First-principles data

NiVSbO<sub>6</sub> [P-31c, #163] by r²SCAN+U -> theoretical band gap E<sub>g</sub> 1.62 eV
CaYCuTe<sub>3</sub> [Cmcm, #63] by DFT-HSE06 -> theoretical band gap E<sub>g</sub> 1.13 eV
Pb<sub>4</sub>Os<sub>6</sub>O<sub>19</sub> [I23, #197] by DFT-HSE06 -> theoretical band gap E<sub>g</sub> 0.99 eV
Sr2LuOsO6 [P21/c] by DFT-HSE06 -> theoretical band gap E<sub>g</sub> 2.13 eV
TlCeF<sub>5</sub> [Immm, #71] by DFT-HSE06 -> theoretical band gap E<sub>g</sub> 3.17 eV
NaCu<sub>3</sub>O<sub>2</sub> [Ibam, #72] by DFT-r2SCAN -> theoretical band gap E<sub>g</sub> 1.17 eV
Na<sub>3</sub>RhF<sub>7</sub> [Cm, #8] by DFT-HSE06 -> theoretical band gap E<sub>g</sub> 2.05 eV
CaAl2Si6O16·5H2O [P21] by DFT-HSE06 -> theoretical band gap E<sub>g</sub> 7.09 eV
NaMg<sub>4</sub>As<sub>3</sub> [R-3m, #166] by DFT-HSE06 -> theoretical band gap E<sub>g</sub> 1.63 eV
RbRhF<sub>4</sub> [C2/c, #15] by DFT-HSE06 -> theoretical band gap E<sub>g</sub> 3.01 eV
Li<sub>2</sub>CuHgF<sub>8</sub> [C2/m, #12] by DFT-HSE06 -> theoretical band gap E<sub>g</sub> 2.16 eV
KLi<sub>2</sub>CeBr<sub>6</sub> [R3, #146] by DFT-HSE06 -> theoretical band gap E<sub>g</sub> 4.84 eV
KVBr<sub>2</sub>F<sub>4</sub> [C2/m, #12] by DFT-HSE06 -> theoretical band gap E<sub>g</sub> 1.72 eV
Sr2Ca3Mg3 [Immm] by DFT-r2SCAN -> theoretical band gap E<sub>g</sub> 0.00 eV
Tl<sub>3</sub>Ho<sub>2</sub>ScS<sub>6</sub> [C2/m, #12] by DFT-HSE06 (remark: 4f levels left out) -> theoretical band gap E<sub>g</sub> 1.74 eV
BaCuAs [P213] by DFT-HSE06 -> theoretical band gap E<sub>g</sub> 1.39 eV
Li7N2H [R-3m] by DFT-HSE06 -> theoretical band gap E<sub>g</sub> 1.66 eV
Li<sub>2</sub>TlCrF<sub>6</sub> [C2/c, #15] by DFT-HSE06 -> theoretical band gap E<sub>g</sub> 5.21 eV
low-temperature LiGaSi<sub>2</sub>O<sub>6</sub> clinopyroxene by DFT-HSE06 -> theoretical band gap E<sub>g</sub> 6.58 eV
Hg<sub>3</sub>Te<sub>2</sub>S [Cmc2<sub>1</sub>, #36] by GW (G0W0@HSE06) -> theoretical band gap E<sub>g</sub> 0.13 eV
C<sub>15</sub>H<sub>11</sub>IO<sub>4</sub> [P-1, #2] by DFT-HSE06 -> theoretical band gap E<sub>g</sub> 3.67 eV
C<sub>38</sub>H<sub>38</sub>O<sub>4</sub> [P-1, #2] by DFT-HSE06 -> theoretical band gap E<sub>g</sub> 3.85 eV
NaAuUS<sub>3</sub> [Cmcm, #63] by DFT-HSE06 -> theoretical band gap E<sub>g</sub> 2.42 eV
Na<sub>2</sub>CuMnS<sub>4</sub> [C2, #5] by DFT-HSE06 -> theoretical band gap E<sub>g</sub> 0.16 eV
AgP<sub>4</sub>N<sub>7</sub> [Pmn2<sub>1</sub>, #31] by DFT-HSE06 -> theoretical band gap E<sub>g</sub> 4.69 eV
Ba4Se3Br [I4/mmm] by r²SCAN+rVV10 -> theoretical band gap E<sub>g</sub> 0.00 eV
Cu<sub>7</sub>P<sub>12</sub>S<sub>9</sub>Br<sub>7</sub> [P6<sub>3</sub>mc, #186] by DFT-HSE06 -> theoretical band gap E<sub>g</sub> 2.53 eV